Simulation summary

bare Ru(0001), reaction Ru(EtCp)(NC4H4) → Ru(EtCp)* + NC4H4* (Ru(EtCp)(NC4H4) = (ethylcyclopentadienyl)(pyrrolyl)ruthenium) at a full inhibitor layer of butanethiol (bound by BuSH → C4H9S* + ½ H2; 5.7 per nm²), less one molecule per cell,, 1.57 nm² cell, gas at 10 Pa by transition-state theory on rev-vdW-DF2//r2SCAN+rVV10 (remark: not checked against measurements; an unconfirmed saddle; the inhibitors move aside, over an unknown barrier; the top may be a constrained point on the way into the layer; with estimated vibrations) -> log10 of the first-order rate constant for reaction of the adsorbed species, in s⁻¹, at 250 °C -13.6
bare W(110) surface, MoO2Cl2 adsorbed, slab cell with a surface area of 1.13 nm² by r2SCAN+rVV10 (remark: the adsorbed molecule has a nearly broken bond) -> Δμ per cell on adsorption (positive for positive end outward) 0.14 e Å, work function change ΔΦ on adsorption -0.24 eV, vibrational zero-point term in the adsorption energy 0.00 eV, harmonic adsorption entropy at 250 °C and 1 bar -193 J/(mol K)
single Ga atom on freestanding monolayer 1H-MoS2 with one Mo and three adjacent S atoms removed from the upper face by RPBE on r2SCAN+rVV10 geometries (remark: the same calculation in r2SCAN+rVV10 missed its lab check) -> binding energy at the most stable site, relative to the free atom (positive = bound) 2.28 eV, energy of the transition state for crossing the sheet, with the free atom as zero -1.68 eV, lowest-energy-site energy with respect to an adatom on the pristine monolayer -1.53 eV, energy change from an adatom on the pristine sheet to the transition state for crossing the sheet -0.93 eV
gaseous GaCl(PH3), name: chloro(phosphine)gallium by CCSD(T)//ωB97X-D3(BJ) (remark: not checked against measurements) -> vertical ionization energy 9.24 eV, adiabatic ionisation energy 8.36 eV, vertical EA 0.07 eV, EA (adiabatic) 0.18 eV, anion vertical electron detachment energy (VEDE) 0.35 eV
decomposition of adsorbed SiH3SiHSiH3 to adsorbed SiH3SiH and adsorbed SiH3 on Ni/Si-terminated NiSi(111) by rev-vdW-DF2 (remark: not checked against measurements) -> ΔEr (each adsorbed species calculated separately) -0.57 eV
melt-quenched amorphous InGaZnO4 (quench rate 3 K/ps), Ga atom (neighbours O at 1.84, 1.85, 1.89 and 2.03 Å; nearest metal Ga at 2.73 Å; 1.61 Å from the defect) at an O vacancy (charge +1; the missing O was bonded to 1 In, 1 Ga and 1 Zn; nearest metals Ga at 1.6 Å, Zn at 1.8 Å, In at 2.0 Å, Zn at 3.4 Å and In at 3.4 Å) by LAK on r2SCAN geometries (remark: not checked against measurements; a learned potential made the glass; the isotropic part lacks core polarization; this form is never the stable one in HSE06) -> ⁶⁹Ga Fermi-contact hyperfine constant 618 MHz, smallest-magnitude ⁶⁹Ga A-tensor principal value 592 MHz, gallium-69 principal hyperfine parameter A of intermediate magnitude 595 MHz, largest-magnitude principal value of the ⁶⁹Ga hyperfine tensor 667 MHz
CH2CC on Al-terminated Al3Ta(110) by rev-vdW-DF2 -> nearest-neighbour C_ads–Al_surf distance 1.97 Å, nearest-neighbour C_ads–Ta_surf distance 2.34 Å, maximum C–C bond distance in the adsorbate 1.41 Å, intramolecular C–H bond length of the adsorbed species 1.10 Å
pristine Co(0001) by RPBE ΔSCF on r2SCAN+rVV10 geometries (remark: its calibration, in a metal, may not carry over) -> bulk Co 2p3/2 binding energy (interior line, referenced to the Fermi level, calibrated to one measured line) 778.29 eV
Mo (molybdenum) [Im-3m, No. 229], As on a lattice site by RPBE + defect scattering theory -> residual resistivity per atomic percent in the dilute limit 6.81 μΩ cm per at.%
α-cristobalite SiO2(101) surface with 4.9 single silanol groups per nm², Cl atom (in Cl4H2NSi2; bonded to Si; Cl-Si 2.03 Å; one of 3 alike) of the adsorbed product of the step O-Si(SiCl3)Cl2* + NH3 → O-Si(SiCl3)Cl(NH2)* + HCl (earlier: Si2Cl6 binds at O-H and loses Cl as HCl; SiCl3 = trichlorosilyl), 0.61 nm⁻² coverage by HSE06 ΔSCF on r2SCAN+rVV10 geometries (remark: its lab check passed, but had no case like this; the product may have lower forms) -> EB(Cl 2p3/2) (adsorbate-free surface E_vac = 0, calibrated to one experimental line) 206.15 eV
gas-phase dissociation Mg(NEtMe)(OH) → Mg(NEtMe) + OH by ωB97M-V//ωB97X-D3(BJ) (remark: not checked against measurements) -> bond cleavage energy at 0 K 4.76 eV
the gas-phase reaction Zr(NMe2)3(OMe) → Zr(NMe2)2(OMe) + NMe2 by PBE0-D3(BJ) -> d(Zr-N) to the leaving ligand in the reactant 2.046 Å, total Wiberg-Mayer bond order to the leaving ligand 0.95, relaxed bond stiffness (inverse compliance) of the bond being cleaved 281 N/m, net Bader charge on the leaving group in the reactant -0.59 e, electronic dissociation energy to frozen fragments 388 kJ mol⁻¹
bare β-Si3N4(0001), reaction InMe3 → InMe2* + Me* (dissociative adsorption), lateral cell size 1.50 nm² by r2SCAN+rVV10 (remark: not checked against measurements; other bonds change too) -> E_rxn of the product vs. separated reactants -6.03 eV
Cu (copper) [Fm-3m, No. 225], freestanding 0.62-nm-thick (111)-oriented thin film, 3 atomic planes, ordered array of 9 F adatoms per nm² on the upper surface by PBEsol on rescaled r2SCAN geometries (remark: not checked against measurements) -> adsorption energy per F atom relative to ½ F2 (negative = bound, no ZPE) -2.68 eV
an adlayer of acac on Al/Co-terminated CoAl(110), 1.6 nm² cell, acac: acetylacetonate by r2SCAN+rVV10//rev-vdW-DF2 (remark: not checked against measurements; the surface itself rearranges; the energy of spin polarization is rev-vdW-DF2's; the slab's lower magnetic state isn't used) -> average formation energy per adsorbate at a coverage of 3.8 nm⁻², relative to gas-phase CH4, H2O and H2 4.81 eV
Si(111), with one CH3 on each top Si atom, C atom (in CO2; bonded to 2 O, and to C of the surface) of reacted CO2 (turned into C2H3O2 (with CH3 from the slab, on Si)), coverage 0.87 per nm² by r2SCAN on r2SCAN+rVV10 geometries (remark: other products may be lower; less sure, as electrons probably drifted into a level that the hole pulls down) -> QTAIM charge of C in the presence of the core hole, including the hole's charge 0.41 e, change in adsorbate Bader electron population from the ground state to the core-hole state (overestimates electron transfer) 1.05